amorphous InGaZnO4 with a low mass density of 5.24 g cm⁻³, O atom (bonded to 2 In and 1 Zn at 1.96 to 2.12 Å), quenched, defect-free, sample ID 1 by DFT (r2SCAN) (remark: such values missed their lab check; a learned potential made the glass) -> ¹⁷O quadrupolar coupling constant C_Q 4.85 MHz, asymmetry parameter of the nuclear quadrupole interaction 0.50